{"formula": "C2/m Al2O3(100) deposited on Im-3m Ta(110)", "xc": "r2SCAN+rVV10", "remark": "an idealized interface; this method failed its lab check", "high-frequency (clamped-ion) inverse interface capacitance [m²/F]": -1.0, "interface contribution to EOT (frozen ions) [Å]": -0.3}
{"formula": "Pn-3m SiC2N4(111) (distorted by relaxation) deposited on single-layer WS2", "xc": "r2SCAN+rVV10", "remark": "carriers leaked into the film; an idealized interface; this method failed its lab check", "high-frequency (clamped-ion) inverse interface capacitance [m²/F]": 0.9, "interface contribution to EOT (frozen ions) [Å]": 0.3}
{"formula": "Pnma LaLuO3(100) on P-6m2 WN(10-12)", "xc": "r2SCAN+rVV10", "remark": "an idealized interface; this method failed its lab check", "high-frequency (clamped-ion) inverse interface capacitance [m²/F]": -0.5, "interface contribution to EOT (frozen ions) [Å]": -0.2}
{"formula": "Fd-3m La2Hf2O7(110) deposited on Im-3m Mo(110)", "xc": "r2SCAN+rVV10", "remark": "an idealized interface; this method failed its lab check", "high-frequency (clamped-ion) inverse interface capacitance [m²/F]": 2.1, "interface contribution to EOT (frozen ions) [Å]": 0.7}
{"formula": "R-3c Ga2O3(0001) deposited on Im-3m Mo(111)", "xc": "r2SCAN+rVV10", "remark": "carriers leaked into the film; an idealized interface; this method failed its lab check", "high-frequency (clamped-ion) inverse interface capacitance [m²/F]": -0.8, "interface contribution to EOT (frozen ions) [Å]": -0.3}
{"formula": "Fm-3m HfO2(110) (distorted by relaxation) deposited on Pm-3m RuAl(110)", "xc": "r2SCAN+rVV10", "remark": "an idealized interface; this method failed its lab check", "high-frequency (clamped-ion) inverse interface capacitance [m²/F]": -0.5, "interface contribution to EOT (frozen ions) [Å]": -0.2}
{"formula": "Aea2 Si2CN4(100) deposited on P4/mmm TiAl(101)", "xc": "r2SCAN+rVV10", "remark": "an idealized interface; this method failed its lab check", "high-frequency (clamped-ion) inverse interface capacitance [m²/F]": -2.4, "interface contribution to EOT (frozen ions) [Å]": -0.8}
{"formula": "R3c LiTaO3(11-20) deposited on Fm-3m Ni(100)", "xc": "r2SCAN+rVV10", "remark": "an idealized interface; this method failed its lab check", "high-frequency (clamped-ion) inverse interface capacitance [m²/F]": -1.3, "interface contribution to EOT (frozen ions) [Å]": -0.5}
{"formula": "P63/mmc BN(0001) deposited on single-layer ZrS2", "xc": "r2SCAN+rVV10", "remark": "an idealized interface; this method failed its lab check", "high-frequency (clamped-ion) inverse interface capacitance [m²/F]": 7.6, "interface contribution to EOT (frozen ions) [Å]": 2.6}
{"formula": "P42/nmc HfO2(001) deposited on Fm-3m Ni(100)", "xc": "r2SCAN+rVV10", "remark": "an idealized interface; this method failed its lab check", "high-frequency (clamped-ion) inverse interface capacitance [m²/F]": -0.3, "interface contribution to EOT (frozen ions) [Å]": -0.1}
{"formula": "P4/nmm LaOCl(001) deposited on Fm-3m Ag(100)", "xc": "r2SCAN+rVV10", "remark": "an idealized interface; this method failed its lab check", "high-frequency (clamped-ion) inverse interface capacitance [m²/F]": 1.5, "interface contribution to EOT (frozen ions) [Å]": 0.5}
{"formula": "Fm-3m MgO(100) on P42/mnm MoO2(001)", "xc": "r2SCAN+rVV10", "remark": "an idealized interface; this method failed its lab check", "high-frequency (clamped-ion) inverse interface capacitance [m²/F]": 2.9, "interface contribution to EOT (frozen ions) [Å]": 1.0}
{"formula": "I-42m Zr3GeO8(101) on Fm-3m Ag(111)", "xc": "r2SCAN+rVV10", "remark": "an idealized interface; this method failed its lab check", "high-frequency (clamped-ion) inverse interface capacitance [m²/F]": 1.6, "interface contribution to EOT (frozen ions) [Å]": 0.5}
{"formula": "P42/mnm MgF2(110) deposited on Fm-3m VN(100)", "xc": "r2SCAN+rVV10", "remark": "an idealized interface; this method failed its lab check", "high-frequency (clamped-ion) inverse interface capacitance [m²/F]": 1.8, "interface contribution to EOT (frozen ions) [Å]": 0.6}
{"formula": "I-42d SiO2(100) deposited on Im-3m Fe(110)", "xc": "r2SCAN+rVV10", "remark": "an idealized interface; this method failed its lab check", "high-frequency (clamped-ion) inverse interface capacitance [m²/F]": -1.8, "interface contribution to EOT (frozen ions) [Å]": -0.6}
{"formula": "Pbca HfO2(010) deposited on Im-3m Mo(100)", "xc": "r2SCAN+rVV10", "remark": "an idealized interface; this method failed its lab check", "high-frequency (clamped-ion) inverse interface capacitance [m²/F]": -1.6, "interface contribution to EOT (frozen ions) [Å]": -0.5}